{"compound": "non-crystalline InGaZnO4 formed by cooling at 3 kelvin per picosecond", "system": "Zn atom (bonded to 5 O at 1.95 to 2.38 Å), defect-free, quenched sample 2", "method": "LAK on r2SCAN geometries", "remark": "such values missed their lab check; a learned potential made the glass", "⁶⁷Zn quadrupolar coupling constant C_Q [MHz]": -26.4}